| formula | symmetry | case | functional | result |
|---|---|---|---|---|
| Sn2Ge3Si7 | Cm, no. 8 | uniaxial strain ε = +3% along [001] | DFT-r2SCAN | longest distance from Si to its first shell of neighbours 2.543 Å; mean transverse strain -0.489 % |
| SiSe2 | C2, no. 5 | (001) plane strained biaxially by -1% | DFT-PBEsol | longest distance from Si to its first shell of neighbours 2.320 Å; strain normal to the (001) plane 0.455 % |